DFT results

With HSE06, we obtain for NiSe4S2F2 (Cm) a calculated band gap of 2.04 eV.